MoAs2 in C2/m by r²SCAN => magnetic moment 0.0 μB per atom
Ba2 Cu2 Te5 Th1 in Cm by r2SCAN+rVV10 => mass density 6.92 g/cm^3, E_coh per atom 4.39 eV/atom
Br4 Mg1 Tl2 in I4/mmm by r²SCAN => mass density 5.46 g/cm^3, energy above the convex hull of competing phases 36 meV atom⁻¹
Au1 Sb2 Te4 in R3m by r2SCAN+rVV10 => mass density 7.58 g/cm^3, E_coh per atom 2.81 eV/atom, density of states at the Fermi level 0.437 per eV per atom